Relaxed structures from a DFT study of an adlayer of atomic Al on Al/Cu-terminated θ-CuAl2(101)

They can include metastable forms and reference structures, such as a clean host or a free molecule. Learned potentials proposed many of the starting structures, and made any amorphous part.

A slab (Al57Cu24), relaxed in rev-vdW-DF2 with the first 30 atoms held:
81
Lattice="12.0884 0 0 -3.0221 11.6434 0 0 0 22.5" pbc="T T F"
Al 3.979 2.763 6
Al 10.023 2.763 6
Al 0.957 6.644 6
Al 7.001 6.644 6
Al -2.065 10.525 6
Al 3.979 10.525 6
Cu 0 1.254 6.348
Cu 6.044 1.254 6.348
Cu 3.022 5.135 6.348
Cu 9.066 5.135 6.348
Cu 0 9.016 6.348
Cu 6.044 9.016 6.348
Al 0.957 3.626 6.696
Al 7.001 3.626 6.696
Al 3.979 7.507 6.696
Al 10.023 7.507 6.696
Al 0.957 11.388 6.696
Al 7.001 11.388 6.696
Al 2.065 1.235 7.896
Al 8.11 1.235 7.896
Al -0.957 5.116 7.896
Al 5.088 5.116 7.896
Al 2.065 8.997 7.896
Al 8.11 8.997 7.896
Cu 3.022 3.607 8.244
Cu 9.066 3.607 8.244
Cu 0 7.488 8.244
Cu 6.044 7.488 8.244
Cu 3.022 11.369 8.244
Cu 9.066 11.369 8.244
Al 5.074 2.085 8.579
Al 11.112 2.091 8.578
Al 2.06 5.968 8.594
Al 8.088 5.961 8.569
Al 5.067 9.847 8.584
Al -0.975 9.853 8.581
Al 0.955 3.563 9.755
Al 7.01 3.57 9.769
Al 3.996 7.472 9.777
Al 10.048 7.45 9.775
Al 0.987 11.343 9.761
Al 6.992 11.343 9.77
Cu 9.06 2.047 10.145
Cu 0.013 5.899 10.14
Cu 3.033 9.807 10.15
Cu 2.992 2.063 10.156
Cu 6.021 5.937 10.153
Cu 9.032 9.824 10.175
Al 0.917 0.574 10.425
Al 6.97 0.572 10.448
Al 10.099 4.364 10.436
Al 1.023 8.245 10.421
Al 6.963 8.353 10.403
Al 3.941 4.429 10.49
Al -0.909 9.752 11.543
Al 8.121 5.876 11.556
Al 4.99 2.005 11.687
Al 1.968 5.856 11.849
Al 4.974 9.806 11.832
Al 11.03 1.941 11.879
Cu 3.002 0.423 11.992
Cu 8.983 0.453 12.038
Cu 6.003 4.301 12.011
Cu 9.043 8.213 12.026
Cu 0.015 4.263 12.088
Cu 2.986 8.194 12.075
Al -1 6.639 12.334
Al 1.731 2.558 12.375
Al 8.035 2.781 12.365
Al 4.684 6.411 12.357
Al 7.751 10.47 12.414
Al 1.959 10.573 12.378
Al 6.728 7.969 13.132
Al 0.941 0.028 13.286
Al 6.828 0.533 13.301
Al 9.932 4.378 13.264
Al 0.841 8.294 13.255
Al 5.752 2.859 14.142
Al 7.266 4.953 14.089
Al -1.604 9.019 14.121
Al 9.038 6.853 14.227

A slab (Al60Cu24), relaxed in rev-vdW-DF2 with the first 30 atoms held:
84
Lattice="12.0884 0 0 -3.0221 11.6434 0 0 0 22.5" pbc="T T F"
Al 3.979 2.763 6
Al 10.023 2.763 6
Al 0.957 6.644 6
Al 7.001 6.644 6
Al -2.065 10.525 6
Al 3.979 10.525 6
Cu 0 1.254 6.348
Cu 6.044 1.254 6.348
Cu 3.022 5.135 6.348
Cu 9.066 5.135 6.348
Cu 0 9.016 6.348
Cu 6.044 9.016 6.348
Al 0.957 3.626 6.696
Al 7.001 3.626 6.696
Al 3.979 7.507 6.696
Al 10.023 7.507 6.696
Al 0.957 11.388 6.696
Al 7.001 11.388 6.696
Al 2.065 1.235 7.896
Al 8.11 1.235 7.896
Al -0.957 5.116 7.896
Al 5.088 5.116 7.896
Al 2.065 8.997 7.896
Al 8.11 8.997 7.896
Cu 3.022 3.607 8.244
Cu 9.066 3.607 8.244
Cu 0 7.488 8.244
Cu 6.044 7.488 8.244
Cu 3.022 11.369 8.244
Cu 9.066 11.369 8.244
Al 5.097 2.09 8.588
Al 11.114 2.089 8.566
Al 2.048 5.97 8.566
Al 8.119 5.971 8.588
Al -0.948 9.853 8.588
Al 5.07 9.851 8.566
Al 0.974 3.579 9.758
Al 7.005 3.582 9.768
Al 3.996 7.461 9.758
Al 10.028 7.463 9.768
Al 0.961 11.344 9.768
Al 7.018 11.342 9.758
Cu 3.042 2.054 10.13
Cu 6.064 5.935 10.13
Cu 9.086 9.816 10.13
Cu 9.043 2.054 10.161
Cu -0.023 5.935 10.161
Cu 2.999 9.816 10.161
Al 0.972 0.546 10.45
Al 6.959 0.58 10.447
Al 3.994 4.427 10.45
Al 9.981 4.462 10.447
Al 0.915 8.343 10.447
Al 7.016 8.309 10.45
Al 11.096 2.004 11.658
Al 2.03 5.885 11.659
Al 5.052 9.767 11.659
Al 4.992 2.024 11.929
Al 8.014 5.905 11.929
Al -1.052 9.786 11.929
Cu 9.054 0.428 12.012
Cu 2.978 0.468 12.028
Cu -0.012 4.309 12.011
Cu 6 4.349 12.028
Cu 3.01 8.19 12.011
Cu 9.022 8.23 12.028
Al 2.063 2.829 12.367
Al 7.84 2.781 12.384
Al -1.227 6.662 12.384
Al 5.085 6.71 12.367
Al 1.796 10.543 12.384
Al 8.106 10.591 12.368
Al 6.845 0.406 13.292
Al 0.861 0.546 13.312
Al 9.868 4.287 13.292
Al 3.883 4.427 13.312
Al 0.801 8.168 13.292
Al 6.905 8.308 13.312
Al 9.836 1.597 14.144
Al 0.766 5.481 14.144
Al 3.788 9.361 14.144
Al 0.049 2.952 14.304
Al 3.07 6.832 14.304
Al 6.092 10.713 14.304

A slab (Al60Cu24), relaxed in rev-vdW-DF2 with the first 30 atoms held:
84
Lattice="12.0884 0 0 -3.0221 11.6434 0 0 0 22.5" pbc="T T F"
Al 3.979 2.763 6
Al 10.023 2.763 6
Al 0.957 6.644 6
Al 7.001 6.644 6
Al -2.065 10.525 6
Al 3.979 10.525 6
Cu 0 1.254 6.348
Cu 6.044 1.254 6.348
Cu 3.022 5.135 6.348
Cu 9.066 5.135 6.348
Cu 0 9.016 6.348
Cu 6.044 9.016 6.348
Al 0.957 3.626 6.696
Al 7.001 3.626 6.696
Al 3.979 7.507 6.696
Al 10.023 7.507 6.696
Al 0.957 11.388 6.696
Al 7.001 11.388 6.696
Al 2.065 1.235 7.896
Al 8.11 1.235 7.896
Al -0.957 5.116 7.896
Al 5.088 5.116 7.896
Al 2.065 8.997 7.896
Al 8.11 8.997 7.896
Cu 3.022 3.607 8.244
Cu 9.066 3.607 8.244
Cu 0 7.488 8.244
Cu 6.044 7.488 8.244
Cu 3.022 11.369 8.244
Cu 9.066 11.369 8.244
Al 5.065 2.084 8.576
Al 11.126 2.093 8.584
Al 2.079 5.971 8.58
Al 8.092 5.965 8.559
Al -0.964 9.855 8.57
Al 5.091 9.858 8.589
Al 10.046 7.451 9.75
Al 0.97 3.555 9.772
Al 7.02 3.583 9.779
Al 3.991 7.459 9.777
Al 0.964 11.345 9.78
Al 7.008 11.351 9.757
Cu 9.069 2.059 10.146
Cu 0.033 5.917 10.109
Cu 3.032 9.828 10.129
Cu 3.004 2.038 10.181
Cu 6.034 5.936 10.164
Cu 9.054 9.809 10.151
Al 0.935 0.56 10.443
Al 6.991 0.567 10.436
Al 10.051 4.424 10.422
Al 3.962 4.453 10.442
Al 0.966 8.311 10.447
Al 6.987 8.328 10.455
Al 8.102 5.896 11.619
Al 5.035 2.024 11.685
Al -1.005 9.738 11.72
Al 11.05 2.002 11.876
Al 2.004 5.902 11.852
Al 5.026 9.755 11.874
Cu 9.02 0.457 12.024
Cu -0.02 4.324 12.002
Cu 3.008 8.223 12.017
Cu 9.095 8.173 12.003
Cu 2.999 0.431 12.104
Cu 6.049 4.348 12.066
Al -0.926 6.686 12.329
Al 2.011 10.518 12.348
Al 7.805 10.506 12.331
Al 1.825 2.76 12.412
Al 8.084 2.805 12.393
Al 4.863 6.662 12.399
Al 0.756 0.418 13.259
Al 6.941 0.489 13.28
Al 3.809 4.276 13.26
Al 9.999 4.402 13.288
Al 6.921 8.079 13.341
Al 0.915 8.212 13.316
Al 4.418 0.888 14.216
Al 7.428 5.045 14.17
Al 9.502 9.493 14.199
Al 5.996 2.933 14.313
Al 9.278 6.889 14.304
Al -0.118 10.475 14.333

A slab (Al60Cu24), relaxed in rev-vdW-DF2 with the first 30 atoms held:
84
Lattice="12.0884 0 0 -3.0221 11.6434 0 0 0 22.5" pbc="T T F"
Al 3.979 2.763 6
Al 10.023 2.763 6
Al 0.957 6.644 6
Al 7.001 6.644 6
Al -2.065 10.525 6
Al 3.979 10.525 6
Cu 0 1.254 6.348
Cu 6.044 1.254 6.348
Cu 3.022 5.135 6.348
Cu 9.066 5.135 6.348
Cu 0 9.016 6.348
Cu 6.044 9.016 6.348
Al 0.957 3.626 6.696
Al 7.001 3.626 6.696
Al 3.979 7.507 6.696
Al 10.023 7.507 6.696
Al 0.957 11.388 6.696
Al 7.001 11.388 6.696
Al 2.065 1.235 7.896
Al 8.11 1.235 7.896
Al -0.957 5.116 7.896
Al 5.088 5.116 7.896
Al 2.065 8.997 7.896
Al 8.11 8.997 7.896
Cu 3.022 3.607 8.244
Cu 9.066 3.607 8.244
Cu 0 7.488 8.244
Cu 6.044 7.488 8.244
Cu 3.022 11.369 8.244
Cu 9.066 11.369 8.244
Al 5.075 2.093 8.57
Al 11.13 2.092 8.588
Al 2.07 5.972 8.585
Al 8.08 5.962 8.569
Al -0.971 9.848 8.562
Al 5.102 9.854 8.586
Al 0.973 11.337 9.746
Al 0.96 3.583 9.754
Al 7.009 3.584 9.783
Al 3.987 7.448 9.771
Al 10.044 7.455 9.757
Al 7.008 11.348 9.77
Cu 9.071 2.063 10.139
Cu 0.014 5.932 10.131
Cu 3.045 9.809 10.114
Cu 3.002 2.046 10.152
Cu 6.02 5.929 10.189
Cu 9.053 9.82 10.153
Al 0.926 0.571 10.445
Al 10.026 4.441 10.433
Al 0.977 8.303 10.443
Al 6.976 8.338 10.444
Al 7.001 0.551 10.453
Al 3.944 4.446 10.454
Al 5.033 1.989 11.707
Al 8.072 5.9 11.66
Al -0.986 9.752 11.663
Al 11.044 2.012 11.899
Al 1.976 5.898 11.905
Al 5.011 9.777 11.887
Cu 3.015 0.41 11.999
Cu 9.031 0.461 12.029
Cu -0.044 4.343 12.014
Cu 2.991 8.222 12.01
Cu 9.073 8.194 11.999
Cu 6.023 4.325 12.095
Al 1.802 2.796 12.344
Al 2.06 10.574 12.342
Al 8.069 2.781 12.366
Al -0.941 6.718 12.38
Al 4.829 6.657 12.421
Al 7.84 10.526 12.367
Al 0.801 0.444 13.293
Al 6.923 0.475 13.312
Al 3.803 4.296 13.292
Al 9.973 4.411 13.284
Al 6.869 8.1 13.293
Al 0.896 8.299 13.315
Al -2.312 9.432 14.139
Al 3.557 1.655 14.174
Al 7.434 4.9 14.197
Al 5.973 2.782 14.328
Al 9.151 6.888 14.303
Al 0.044 10.703 14.278

A slab (Al60Cu24), relaxed in rev-vdW-DF2 with the first 30 atoms held:
84
Lattice="12.0884 0 0 -3.0221 11.6434 0 0 0 22.5" pbc="T T F"
Al 3.979 2.763 6
Al 10.023 2.763 6
Al 0.957 6.644 6
Al 7.001 6.644 6
Al -2.065 10.525 6
Al 3.979 10.525 6
Cu 0 1.254 6.348
Cu 6.044 1.254 6.348
Cu 3.022 5.135 6.348
Cu 9.066 5.135 6.348
Cu 0 9.016 6.348
Cu 6.044 9.016 6.348
Al 0.957 3.626 6.696
Al 7.001 3.626 6.696
Al 3.979 7.507 6.696
Al 10.023 7.507 6.696
Al 0.957 11.388 6.696
Al 7.001 11.388 6.696
Al 2.065 1.235 7.896
Al 8.11 1.235 7.896
Al -0.957 5.116 7.896
Al 5.088 5.116 7.896
Al 2.065 8.997 7.896
Al 8.11 8.997 7.896
Cu 3.022 3.607 8.244
Cu 9.066 3.607 8.244
Cu 0 7.488 8.244
Cu 6.044 7.488 8.244
Cu 3.022 11.369 8.244
Cu 9.066 11.369 8.244
Al 5.08 2.092 8.569
Al 11.134 2.096 8.59
Al 2.06 5.975 8.585
Al 8.086 5.966 8.575
Al -0.974 9.847 8.558
Al 5.101 9.852 8.58
Al 0.98 11.333 9.75
Al 0.964 3.59 9.757
Al 7.008 3.584 9.779
Al 3.992 7.438 9.774
Al 10.042 7.465 9.778
Al 7.012 11.341 9.778
Cu 3.01 2.048 10.149
Cu 9.074 2.066 10.128
Cu 0.001 5.941 10.146
Cu 3.053 9.799 10.111
Cu 6.025 5.921 10.181
Cu 9.057 9.819 10.164
Al 7.009 0.55 10.447
Al 3.958 4.439 10.445
Al 10.012 4.448 10.436
Al 0.983 8.307 10.421
Al 6.984 8.334 10.443
Al 0.943 0.566 10.455
Al -0.966 9.779 11.623
Al 5.037 1.976 11.723
Al 8.056 5.904 11.687
Al 11.071 1.994 11.869
Al 1.985 5.882 11.872
Al 5.025 9.785 11.851
Cu 3.05 0.413 11.999
Cu 9.052 0.463 12.018
Cu -0.045 4.339 12.025
Cu 3.001 8.205 12.005
Cu 6.021 4.314 12.104
Cu 9.069 8.23 12.063
Al 1.764 2.746 12.329
Al 8.055 2.758 12.345
Al 2.097 10.57 12.331
Al 4.849 6.643 12.414
Al -0.983 6.687 12.39
Al 7.886 10.546 12.4
Al 0.875 0.317 13.341
Al 6.961 0.453 13.317
Al 3.779 4.302 13.261
Al 9.965 4.368 13.278
Al 6.832 8.16 13.261
Al 0.929 8.287 13.284
Al 3.455 1.734 14.2
Al 7.443 4.765 14.216
Al -1.643 8.927 14.171
Al 5.923 2.713 14.334
Al 9.02 6.81 14.312
Al 0.206 10.773 14.301

A slab (Al63Cu24), relaxed in rev-vdW-DF2 with the first 30 atoms held:
87
Lattice="12.0884 0 0 -3.0221 11.6434 0 0 0 22.5" pbc="T T F"
Al 3.979 2.763 6
Al 10.023 2.763 6
Al 0.957 6.644 6
Al 7.001 6.644 6
Al -2.065 10.525 6
Al 3.979 10.525 6
Cu 0 1.254 6.348
Cu 6.044 1.254 6.348
Cu 3.022 5.135 6.348
Cu 9.066 5.135 6.348
Cu 0 9.016 6.348
Cu 6.044 9.016 6.348
Al 0.957 3.626 6.696
Al 7.001 3.626 6.696
Al 3.979 7.507 6.696
Al 10.023 7.507 6.696
Al 0.957 11.388 6.696
Al 7.001 11.388 6.696
Al 2.065 1.235 7.896
Al 8.11 1.235 7.896
Al -0.957 5.116 7.896
Al 5.088 5.116 7.896
Al 2.065 8.997 7.896
Al 8.11 8.997 7.896
Cu 3.022 3.607 8.244
Cu 9.066 3.607 8.244
Cu 0 7.488 8.244
Cu 6.044 7.488 8.244
Cu 3.022 11.369 8.244
Cu 9.066 11.369 8.244
Al 5.081 2.097 8.565
Al 11.113 2.094 8.593
Al 2.052 5.97 8.581
Al 8.093 5.962 8.582
Al -0.962 9.845 8.561
Al 5.101 9.847 8.568
Al 0.946 3.59 9.745
Al 3.997 7.419 9.744
Al 0.98 11.345 9.735
Al 6.989 3.569 9.786
Al 10.033 7.46 9.783
Al 7.01 11.353 9.771
Cu 3.004 2.06 10.14
Cu 3.054 9.789 10.106
Cu 9.069 9.816 10.135
Cu 9.048 2.051 10.16
Cu -0.013 5.95 10.152
Cu 6.033 5.899 10.162
Al 10.014 4.437 10.426
Al 6.989 0.536 10.507
Al 0.955 0.559 10.482
Al 3.959 4.421 10.501
Al 0.99 8.3 10.466
Al 7.021 8.286 10.473
Al -0.958 9.799 11.637
Al 5.106 9.812 11.626
Al 5.048 1.977 11.721
Al 8.062 5.891 11.685
Al 11.107 2.014 11.811
Al 1.969 5.856 11.772
Cu 3.075 0.423 11.999
Cu -0.064 4.334 12.025
Cu 3.046 8.173 11.99
Cu 9.088 0.469 12.078
Cu 5.973 4.323 12.142
Cu 9.069 8.233 12.068
Al 1.825 2.799 12.325
Al 2.109 10.572 12.311
Al 8.107 10.649 12.333
Al 7.991 2.738 12.373
Al -0.976 6.715 12.407
Al 5.075 6.72 12.382
Al 9.935 4.373 13.27
Al 0.98 0.39 13.447
Al 3.772 4.367 13.423
Al 0.967 8.25 13.446
Al 6.938 8.346 13.433
Al 6.993 0.358 13.518
Al 4.318 8.963 14.125
Al 3.487 1.728 14.199
Al 7.396 4.809 14.223
Al -1.693 9.005 14.179
Al 2.978 6.732 14.312
Al 9.052 6.815 14.321
Al 0.29 10.747 14.319
Al 6.263 10.836 14.297
Al 5.951 2.687 14.358

A slab (Al63Cu24), relaxed in rev-vdW-DF2 with the first 30 atoms held:
87
Lattice="12.0884 0 0 -3.0221 11.6434 0 0 0 22.5" pbc="T T F"
Al 3.979 2.763 6
Al 10.023 2.763 6
Al 0.957 6.644 6
Al 7.001 6.644 6
Al -2.065 10.525 6
Al 3.979 10.525 6
Cu 0 1.254 6.348
Cu 6.044 1.254 6.348
Cu 3.022 5.135 6.348
Cu 9.066 5.135 6.348
Cu 0 9.016 6.348
Cu 6.044 9.016 6.348
Al 0.957 3.626 6.696
Al 7.001 3.626 6.696
Al 3.979 7.507 6.696
Al 10.023 7.507 6.696
Al 0.957 11.388 6.696
Al 7.001 11.388 6.696
Al 2.065 1.235 7.896
Al 8.11 1.235 7.896
Al -0.957 5.116 7.896
Al 5.088 5.116 7.896
Al 2.065 8.997 7.896
Al 8.11 8.997 7.896
Cu 3.022 3.607 8.244
Cu 9.066 3.607 8.244
Cu 0 7.488 8.244
Cu 6.044 7.488 8.244
Cu 3.022 11.369 8.244
Cu 9.066 11.369 8.244
Al 5.076 2.096 8.566
Al 11.118 2.099 8.591
Al 2.074 5.972 8.583
Al 8.101 5.964 8.575
Al 5.073 9.845 8.566
Al -0.94 9.86 8.563
Al 6.981 11.372 9.706
Al 0.963 3.565 9.778
Al 7.008 3.56 9.793
Al 3.988 7.447 9.768
Al 10.045 7.451 9.764
Al 0.963 11.358 9.767
Cu 0.022 5.939 10.124
Cu 6.041 5.909 10.147
Cu 3.025 9.824 10.121
Cu 9.092 9.791 10.085
Cu 3.019 2.053 10.17
Cu 9.057 2.057 10.187
Al 0.98 0.551 10.44
Al 10.047 4.434 10.424
Al 6.991 0.552 10.524
Al 3.971 4.422 10.502
Al 0.973 8.317 10.486
Al 7.018 8.294 10.464
Al 8.105 5.906 11.632
Al 5.108 9.808 11.624
Al 5.055 2.006 11.711
Al -0.998 9.773 11.745
Al 11.106 2.044 11.816
Al 2.003 5.897 11.762
Cu -0.032 4.35 12.023
Cu 3.046 8.25 12.043
Cu 3.043 0.443 12.101
Cu 9.091 0.461 12.105
Cu 6.018 4.333 12.105
Cu 9.072 8.251 12.054
Al 8.043 10.643 12.139
Al -0.956 6.733 12.326
Al 4.992 6.67 12.335
Al 1.92 2.848 12.401
Al 8.045 2.769 12.432
Al 2.07 10.577 12.357
Al 0.851 0.521 13.294
Al 9.975 4.433 13.303
Al 0.902 8.227 13.437
Al 6.945 8.172 13.385
Al 3.807 4.359 13.45
Al 7.097 0.345 13.584
Al 4.441 0.844 14.248
Al 7.431 5.066 14.182
Al 4.427 8.927 14.161
Al 6.029 2.893 14.328
Al 2.977 6.755 14.312
Al 9.284 6.997 14.314
Al 6.432 10.739 14.327
Al 9.185 9.729 14.428
Al -0.207 10.472 14.371

A slab (Al63Cu24), relaxed in rev-vdW-DF2 with the first 30 atoms held:
87
Lattice="12.0884 0 0 -3.0221 11.6434 0 0 0 22.5" pbc="T T F"
Al 3.979 2.763 6
Al 10.023 2.763 6
Al 0.957 6.644 6
Al 7.001 6.644 6
Al -2.065 10.525 6
Al 3.979 10.525 6
Cu 0 1.254 6.348
Cu 6.044 1.254 6.348
Cu 3.022 5.135 6.348
Cu 9.066 5.135 6.348
Cu 0 9.016 6.348
Cu 6.044 9.016 6.348
Al 0.957 3.626 6.696
Al 7.001 3.626 6.696
Al 3.979 7.507 6.696
Al 10.023 7.507 6.696
Al 0.957 11.388 6.696
Al 7.001 11.388 6.696
Al 2.065 1.235 7.896
Al 8.11 1.235 7.896
Al -0.957 5.116 7.896
Al 5.088 5.116 7.896
Al 2.065 8.997 7.896
Al 8.11 8.997 7.896
Cu 3.022 3.607 8.244
Cu 9.066 3.607 8.244
Cu 0 7.488 8.244
Cu 6.044 7.488 8.244
Cu 3.022 11.369 8.244
Cu 9.066 11.369 8.244
Al 5.077 2.093 8.567
Al 11.122 2.089 8.599
Al 2.052 5.966 8.58
Al 8.1 5.964 8.579
Al -0.97 9.84 8.568
Al 5.096 9.845 8.57
Al 3.985 7.437 9.718
Al 0.978 11.343 9.739
Al 0.946 3.588 9.757
Al 7.001 3.563 9.777
Al 10.025 7.459 9.789
Al 7.004 11.347 9.765
Cu 3.002 2.062 10.148
Cu -0.011 5.949 10.142
Cu 6.033 5.897 10.134
Cu 3.045 9.801 10.117
Cu 9.059 9.804 10.144
Cu 9.057 2.038 10.155
Al 10.016 4.425 10.448
Al 6.995 0.542 10.512
Al 0.939 0.564 10.477
Al 3.939 4.439 10.49
Al 0.971 8.309 10.473
Al 7.018 8.27 10.486
Al 5.106 9.804 11.632
Al 5.054 1.989 11.698
Al 8.061 5.866 11.707
Al -0.983 9.792 11.66
Al 11.087 2.026 11.842
Al 1.949 5.864 11.792
Cu 3.06 0.421 11.997
Cu -0.071 4.342 12.03
Cu 3.026 8.187 11.992
Cu 9.071 0.462 12.087
Cu 5.972 4.326 12.083
Cu 9.035 8.217 12.099
Al 1.813 2.792 12.347
Al 5.04 6.765 12.291
Al 2.103 10.597 12.337
Al 8.085 10.633 12.338
Al 8.047 2.8 12.387
Al -0.992 6.704 12.385
Al 9.909 4.381 13.323
Al 0.95 0.396 13.43
Al 3.762 4.382 13.415
Al 0.945 8.248 13.446
Al 6.971 0.452 13.541
Al 6.888 8.348 13.487
Al 4.139 9.147 14.136
Al 3.636 1.7 14.155
Al 6.658 5.529 14.235
Al -1.72 8.94 14.195
Al 6.036 2.908 14.314
Al 9.028 6.729 14.341
Al 3.018 6.77 14.304
Al 0.222 10.737 14.322
Al 6.227 10.842 14.311

A slab (Al63Cu24), relaxed in rev-vdW-DF2 with the first 30 atoms held:
87
Lattice="12.0884 0 0 -3.0221 11.6434 0 0 0 22.5" pbc="T T F"
Al 3.979 2.763 6
Al 10.023 2.763 6
Al 0.957 6.644 6
Al 7.001 6.644 6
Al -2.065 10.525 6
Al 3.979 10.525 6
Cu 0 1.254 6.348
Cu 6.044 1.254 6.348
Cu 3.022 5.135 6.348
Cu 9.066 5.135 6.348
Cu 0 9.016 6.348
Cu 6.044 9.016 6.348
Al 0.957 3.626 6.696
Al 7.001 3.626 6.696
Al 3.979 7.507 6.696
Al 10.023 7.507 6.696
Al 0.957 11.388 6.696
Al 7.001 11.388 6.696
Al 2.065 1.235 7.896
Al 8.11 1.235 7.896
Al -0.957 5.116 7.896
Al 5.088 5.116 7.896
Al 2.065 8.997 7.896
Al 8.11 8.997 7.896
Cu 3.022 3.607 8.244
Cu 9.066 3.607 8.244
Cu 0 7.488 8.244
Cu 6.044 7.488 8.244
Cu 3.022 11.369 8.244
Cu 9.066 11.369 8.244
Al 5.077 2.099 8.563
Al 11.117 2.097 8.593
Al 2.071 5.969 8.59
Al 8.097 5.96 8.584
Al 5.08 9.841 8.567
Al -0.946 9.851 8.561
Al 0.967 11.351 9.748
Al 6.981 11.371 9.71
Al 0.945 3.589 9.753
Al 6.993 3.559 9.79
Al 3.988 7.44 9.76
Al 10.045 7.451 9.781
Cu 3.005 2.062 10.149
Cu 0.014 5.959 10.141
Cu 3.028 9.814 10.123
Cu 9.092 9.792 10.089
Cu 9.053 2.058 10.177
Cu 6.035 5.895 10.158
Al 0.954 0.562 10.447
Al 10.029 4.454 10.427
Al 6.988 0.545 10.54
Al 3.959 4.42 10.513
Al 0.963 8.341 10.493
Al 7.013 8.285 10.468
Al 5.107 9.817 11.617
Al 5.047 1.978 11.72
Al 8.074 5.905 11.671
Al 11.093 2.061 11.83
Al 1.988 5.898 11.783
Al -1.037 9.783 11.778
Cu 3.027 0.425 12.011
Cu -0.053 4.369 12.024
Cu 3.036 8.242 12.035
Cu 9.094 0.469 12.105
Cu 5.983 4.313 12.136
Cu 9.051 8.244 12.059
Al 8.056 10.659 12.141
Al 1.896 2.895 12.338
Al 5.018 6.698 12.344
Al 8.027 2.757 12.408
Al -0.952 6.758 12.377
Al 2.095 10.645 12.399
Al 0.847 0.581 13.334
Al 9.953 4.434 13.296
Al 6.904 8.251 13.409
Al 3.804 4.388 13.501
Al 0.905 8.307 13.461
Al 7.081 0.342 13.607
Al 3.597 1.626 14.181
Al 7.404 4.954 14.204
Al 4.33 9.082 14.156
Al 2.987 6.813 14.313
Al 9.188 6.96 14.303
Al -0.101 10.669 14.324
Al 6.466 10.8 14.334
Al 6.014 2.748 14.35
Al 9.298 9.698 14.366

A slab (Al66Cu24), relaxed in rev-vdW-DF2 with the first 30 atoms held:
90
Lattice="12.0884 0 0 -3.0221 11.6434 0 0 0 22.5" pbc="T T F"
Al 3.979 2.763 6
Al 10.023 2.763 6
Al 0.957 6.644 6
Al 7.001 6.644 6
Al -2.065 10.525 6
Al 3.979 10.525 6
Cu 0 1.254 6.348
Cu 6.044 1.254 6.348
Cu 3.022 5.135 6.348
Cu 9.066 5.135 6.348
Cu 0 9.016 6.348
Cu 6.044 9.016 6.348
Al 0.957 3.626 6.696
Al 7.001 3.626 6.696
Al 3.979 7.507 6.696
Al 10.023 7.507 6.696
Al 0.957 11.388 6.696
Al 7.001 11.388 6.696
Al 2.065 1.235 7.896
Al 8.11 1.235 7.896
Al -0.957 5.116 7.896
Al 5.088 5.116 7.896
Al 2.065 8.997 7.896
Al 8.11 8.997 7.896
Cu 3.022 3.607 8.244
Cu 9.066 3.607 8.244
Cu 0 7.488 8.244
Cu 6.044 7.488 8.244
Cu 3.022 11.369 8.244
Cu 9.066 11.369 8.244
Al 5.081 2.079 8.583
Al 11.125 2.079 8.583
Al 2.058 5.96 8.583
Al 8.103 5.96 8.583
Al -0.963 9.841 8.583
Al 5.081 9.841 8.583
Al 0.958 3.563 9.757
Al 7.002 3.563 9.756
Al 3.98 7.444 9.756
Al 10.024 7.444 9.757
Al 0.958 11.325 9.756
Al 7.003 11.325 9.757
Cu 3.017 2.021 10.135
Cu 9.062 2.02 10.135
Cu -0.005 5.901 10.135
Cu 6.04 5.902 10.135
Cu 3.017 9.782 10.135
Cu 9.061 9.783 10.136
Al 0.959 0.519 10.505
Al 7.004 0.519 10.504
Al 3.981 4.401 10.504
Al 10.026 4.4 10.505
Al 0.959 8.281 10.505
Al 7.003 8.282 10.505
Al 5.057 1.984 11.7
Al 11.1 1.984 11.701
Al 2.034 5.865 11.7
Al 8.079 5.865 11.701
Al -0.987 9.747 11.699
Al 5.056 9.746 11.701
Cu 2.998 0.422 12.101
Cu 9.041 0.421 12.101
Cu -0.025 4.302 12.101
Cu 6.019 4.303 12.101
Cu 2.997 8.183 12.101
Cu 9.041 8.184 12.101
Al 2.015 2.836 12.313
Al 8.06 2.837 12.312
Al -1.007 6.717 12.313
Al 5.038 6.718 12.312
Al 2.014 10.598 12.311
Al 8.06 10.599 12.315
Al 0.851 0.486 13.522
Al 6.891 0.489 13.519
Al 3.872 4.369 13.52
Al 9.916 4.369 13.521
Al 0.849 8.25 13.521
Al 6.894 8.251 13.52
Al 3.779 1.632 14.233
Al 9.816 1.632 14.234
Al 0.755 5.51 14.233
Al 6.796 5.514 14.234
Al -2.26 9.389 14.232
Al 3.769 9.396 14.235
Al 0.096 2.916 14.386
Al 6.144 2.919 14.386
Al 3.12 6.799 14.385
Al 9.164 6.798 14.386
Al 0.103 10.681 14.387
Al 6.138 10.679 14.385
